| Formula | Symmetry | System | Method | Result |
|---|---|---|---|---|
| Gd4BiSbN4 | P4/mmm, No. 123 | in the unit cell of Gd4BiSbO4 | PBEsol | D(E) averaged from about 0.2 eV below to about 0.2 eV above E_F 0.539 states/eV per atom; DOS spin polarization near E_F 51.04 %; modulus of rigidity (Hill average) 19.68 GPa; isotropic Young's modulus in the Voigt–Reuss–Hill (VRH) scheme 52.61 GPa; elastic stiffness constant C11 88.92 GPa; elastic stiffness constant C12 52.92 GPa |
| CeOF | P63/mmc, No. 194 | - | TM | D(E) averaged from about 0.2 eV below to about 0.2 eV above E_F 1.923 states/eV per atom; DOS spin polarization near E_F 100 %; maximum local spin moment 0.960 μ_B |
| NbTe | P63/mmc, No. 194 | ε_biax = +2% in the (11-20) plane | TPSS | D(E) averaged from about 0.2 eV below to about 0.2 eV above E_F 0.546 states/eV per atom; mean carrier speed at the Fermi energy 3.497 10⁵ m/s |
| Ti4Si3Ge | P2/m, No. 10 | [100] axis strained by +4.5%, remaining dimensions unchanged | LDA | D(E) averaged from about 0.2 eV below to about 0.2 eV above E_F 0.642 states/eV per atom |
| Sn3S4Te2 | P3m1, No. 156 | - | HSE06+D3(BJ) | D(E) averaged from about 0.2 eV below to about 0.2 eV above E_F 0.153 states/eV per atom |
| PdCuZn4 | C2/m | - | LDA | D(E) averaged from about 0.2 eV below to about 0.2 eV above E_F 0.278 states/eV per atom |
| Ag4Ni4Bi | I4/mmm, No. 139 | - | HSE12s | D(E) averaged from about 0.2 eV below to about 0.2 eV above E_F 0.254 states/eV per atom; DOS spin polarization near E_F -8.00 %; maximum local spin moment 1.030 μ_B |
| Zr2Co3Ni | R-3m | +1.5% biaxial strain in the (10-10) plane, other dimensions held | r2SCAN | D(E) averaged from about 0.2 eV below to about 0.2 eV above E_F 1.279 states/eV per atom; energy relative to the unstrained structure 8.489 meV/atom; mean in-plane normal stress in the tension-positive convention 6.363 GPa |
| InAl3N3Sb | P3m1, No. 156 | - | rev-vdW-DF2 | D(E) averaged from about 0.2 eV below to about 0.2 eV above E_F 0.141 states/eV per atom |
| KRhF6 | R-3, No. 148 | ε_biax = -2% in the (10-10) plane | PBEsol | D(E) averaged from about 0.2 eV below to about 0.2 eV above E_F 0.819 states/eV per atom; DOS spin polarization near E_F -99.97 %; maximum local spin moment 1.159 μ_B; energy relative to the unstrained structure 2.166 meV/atom; mean in-plane normal stress in the tension-positive convention -0.771 GPa |
| In2AlAs3 | I4/mmm, No. 139 | - | r²SCAN-L | D(E) averaged from about 0.2 eV below to about 0.2 eV above E_F 0.509 states/eV per atom |
| WAu5 | P-62m | - | PBEsol | D(E) averaged from about 0.2 eV below to about 0.2 eV above E_F 0.584 states/eV per atom |
| TiCuGa2 | Cmcm, No. 63 | in the unit cell of ScCuGa2 | r2SCAN | D(E) averaged from about 0.2 eV below to about 0.2 eV above E_F 0.646 states/eV per atom; modulus of rigidity (Hill average) 40.00 GPa; isotropic Young's modulus in the Voigt–Reuss–Hill (VRH) scheme 103.9 GPa; Voigt-Reuss-Hill Poisson ratio ν_VRH 0.299; isotropic aggregate V_P 4.610 km/s; shear sound speed (polycrystalline) 2.469 km/s |
| BaPt3Cu2 | P6/mmm, No. 191 | - | r2SCAN | D(E) averaged from about 0.2 eV below to about 0.2 eV above E_F 0.455 states/eV per atom |
| LaV2Si2C | P4/mmm, No. 123 | - | WC | D(E) averaged from about 0.2 eV below to about 0.2 eV above E_F 0.606 states/eV per atom |
| Sn4C2TeSe | P-6m2, No. 187 | - | HSE06 | D(E) averaged from about 0.2 eV below to about 0.2 eV above E_F 0.373 states/eV per atom |
| BaAuCdGe2 | I-4m2, No. 119 | - | LAK | D(E) averaged from about 0.2 eV below to about 0.2 eV above E_F 0.263 states/eV per atom |
| CsRbLaRuO6 | F-43m, No. 216 | - | revTPSS | D(E) averaged from about 0.2 eV below to about 0.2 eV above E_F 0.556 states/eV per atom |
| FeIr3 | Pm-3m, No. 221 | in the unit cell of UIr3 | TM | D(E) averaged from about 0.2 eV below to about 0.2 eV above E_F 1.115 states/eV per atom; mean carrier speed at the Fermi energy 3.200 10⁵ m/s; DOS spin polarization near E_F 22.00 %; maximum local spin moment 3.216 μ_B |
| Pt2Sn3 | P21/m, No. 11 | (010) in-plane biaxial strain of +3%, no out-of-plane cell relaxation | BEEF-vdW | D(E) averaged from about 0.2 eV below to about 0.2 eV above E_F 0.450 states/eV per atom; energy relative to the unstrained structure 17.96 meV/atom; mean in-plane normal stress in the tension-positive convention 3.594 GPa |
| Mg6BiSbN | F-43m | +1% biaxial strain in the (001) plane | r2SCAN | D(E) averaged from about 0.2 eV below to about 0.2 eV above E_F 0.426 states/eV per atom; energy relative to the unstrained structure 0.258 meV/atom; mean in-plane normal stress in the tension-positive convention 0.209 GPa |
| Zr6NiSe2 | P-62m, No. 189 | - | optPBE-vdW | D(E) averaged from about 0.2 eV below to about 0.2 eV above E_F 0.654 states/eV per atom |
| hexagonal ZrO | - | - | r2SCAN | D(E) averaged from about 0.2 eV below to about 0.2 eV above E_F 0.029 states/eV per atom; modulus of rigidity (Hill average) 126.7 GPa; isotropic Young's modulus in the Voigt–Reuss–Hill (VRH) scheme 316.6 GPa; elastic stiffness constant C11 360.4 GPa; elastic stiffness constant C12 110.2 GPa; elastic stiffness constant C13 145.2 GPa |
| Mo2SnS3Se3 | P3m1, No. 156 | - | r²SCAN+rVV10 | D(E) averaged from about 0.2 eV below to about 0.2 eV above E_F 0.273 states/eV per atom |